crystal & theory & remark & minimum adatom–Cu distance at the TS of the lowest-barrier hop [Å] & adatom height at the transition state of the easiest hop, relative to the clean surface's outermost atom [Å] & atoms-in-molecules (AIM) charge at the saddle point of the minimum-barrier hop [e] & magnitude of the adatom's Hirshfeld magnetic moment (spin only) at the easiest hop's transition state [μB] \\
\hline
a single W adatom on Cu(111) with Sn in a quarter of its top layer & r²SCAN+rVV10 & functionals disagree on its spin; the added element's arrangement is assumed & 2.34 & 1.31 & 0.26 & 3.09 \\